Simulation summary

La8Sc7MoO24 in P-1, (010) surface by r2SCAN (remark: may be polar) → surface formation energy 1.47 J/m²
ordered CdSn<sub>0.5</sub>Si<sub>0.5</sub>P<sub>2</sub> (102) in I-4, tetragonal by r2SCAN+rVV10 → surface formation energy 0.91 J/m²
PtTe in P42/m, (211) surface by r2SCAN+rVV10 → surface formation energy 0.99 J/m²
Cu<sub>2</sub>BeSiTe<sub>4</sub> (112) in I-42m, tetragonal by r2SCAN+rVV10 (remark: may be polar) → surface formation energy 0.59 J/m²
Cs<sub>2</sub>WO<sub>4</sub> (40-1) in C2/m, monoclinic by r2SCAN+rVV10 → surface formation energy 0.29 J/m²
Sr<sub>3</sub>Zr<sub>2</sub>O<sub>7</sub> (111) in Fmm2, orthorhombic by r2SCAN → surface formation energy 1.06 J/m²
HfTa<sub>3</sub>C<sub>4</sub> (100) in Pm-3m, cubic by LDA → surface formation energy 1.96 J/m²
ordered ZnTe<sub>0.25</sub>Se<sub>0.75</sub> (001) in I-42m, tetragonal by r2SCAN+rVV10 → surface formation energy 0.67 J/m²
NbBe (010) in Cmcm, orthorhombic by r2SCAN → surface formation energy 2.46 J/m²
LaPt2Al2 in I4/mmm, (001) surface by r2SCAN → surface formation energy 1.45 J/m²
Mg<sub>2</sub>NiNb<sub>2</sub>O<sub>8</sub> (001) in C2/c, monoclinic by r2SCAN → surface formation energy 1.22 J/m²
Ag2CdSnTe3S in Cm, (130) surface by r2SCAN+rVV10 → surface formation energy 0.43 J/m²
Cu3VTe3Se in R3m, (11-20) surface by r2SCAN → surface formation energy 0.56 J/m²
Zr<sub>6</sub>AuBi<sub>2</sub> (21-30) in P-62m, hexagonal by r2SCAN → surface formation energy 1.53 J/m²
Ti4Sb3 in I-43d, (611) surface by r2SCAN → surface formation energy 1.14 J/m²
W<sub>2</sub>B<sub>3</sub> (015) in Imm2, orthorhombic by r2SCAN → surface formation energy 2.85 J/m²